DFT results

According to PBEsol at r2SCAN's lattice, the Y-H pair (Y_Hf–H_i) in polar orthorhombic hafnium oxide (#29) (charge -2, C1 symmetry, local vibrational mode: the 3rd highest of 3) has a harmonic frequency calculated in the 96-atom host supercell with one k-point of 1074 cm⁻¹.
According to r2SCAN+rVV10, the band of the bend of OH bonded to Ga and W (the higher in wavenumber of 2 such; one mode per cell) at the reacting site after the step O-H* + WF6 → O-WF5* + HF on amorphous InGaZnO4 with 6.9 OH per nm² (1.2 nm² cell) (remark: such values missed their lab check in r2SCAN+rVV10; one small patch, and a learned potential made the glass; the product may have lower forms) has a harmonic frequency of 940 cm⁻¹ and a harmonic frequency with H replaced by D of 745 cm⁻¹.
According to rev-vdW-DF2, the band of the symmetric C-H stretch of CH3 bonded to N (4 modes per cell) at the reacting site after the step O-Mo(NMe2)3* → O-MoH(NMe2)2* + MeN=CH2 (earlier: Mo(NMe2)4 binds at O-H and loses NMe2 as HNMe2) on (101)-oriented alpha-cristobalite SiO2 with 4.9 Q3 Si-OH surface sites per nm² (1.6 nm² per periodic cell) (remark: such values missed their lab check in r2SCAN+rVV10; the product may have lower forms) has an intensity-weighted band centre (harmonic) of 2893 cm⁻¹.
At the r2SCAN+rVV10 level, the band of the bend of SiH bonded to three Si (4 modes per cell) at the reacting site after the step SnH4(g) → SnH3* + H* (at two bonded surface atoms (bare Si and bare Si)) on Si(110) with adsorbed H covering the rest of the surface (1.3 nm² per periodic cell) (remark: the product may have lower forms) shows an intensity-weighted band centre (harmonic) of 630 cm⁻¹ and a harmonic frequency with H replaced by D of 475 cm⁻¹.
According to rev-vdW-DF2, the band of the O-H stretch of OH bonded to two Zr (4 modes per cell) on hydroxylated (001)-oriented monoclinic ZrO2 surface with 7.5 × 10¹⁴ bridging OH/cm² (1.1 nm² per periodic cell) (remark: such values missed their lab check in r2SCAN+rVV10) has an intensity-weighted band centre (harmonic) of 3691 cm⁻¹.
At the r2SCAN+rVV10 level, the band of the Si-N stretch of NH2 bonded to Hf and Si (one mode per cell) at the reacting site after the step N-H* + Hf(NEtMe)4 → N-Hf(NEtMe)3* + HNEtMe on (0001) surface of β-Si3N4 bearing 6.0 NH2 and 6.0 NH per square nanometer (1.5 nm² per periodic cell) (remark: such values missed their lab check in r2SCAN+rVV10; the product may have lower forms) shows a harmonic frequency of 797 cm⁻¹ and a harmonic frequency with H replaced by D of 773 cm⁻¹.
According to r²SCAN, the B-Si pair (B_Al–Si_Al) in aluminum nitride (charge +1, C1 symmetry, local vibrational mode: the 3rd highest of 4, mostly of atoms other than the defect's B and Si, in a phonon gap) (remark: its lab check passed, but had no case like this) has a harmonic vibrational frequency of 604 cm⁻¹ and a harmonic vibrational frequency with one ¹⁴N atom 1.55 Å from the defect's B replaced by ¹⁵N of 598 cm⁻¹.
According to RPBE at r2SCAN's lattice, the Be-O pair (Be_Si–O_i) in 4H-silicon carbide (4H polytype, charge 0, Cs symmetry, local vibrational mode: the 2nd highest of 2) (remark: may lie within the host's longitudinal optical band) has a harmonic frequency calculated in the 96-atom host supercell with one k-point of 997 cm⁻¹.
According to rev-vdW-DF2, the band of the antisymmetric deformation of CH3 bonded to In and Mo (the higher in wavenumber of 2 such; one mode per cell) at the reacting site after the step InMe3 → InMe2* + Me* on bare molybdenum (110) substrate (1.1 nm² per periodic cell) (remark: such values missed their lab check in r2SCAN+rVV10; the product may have lower forms) has a harmonic frequency of 1373 cm⁻¹.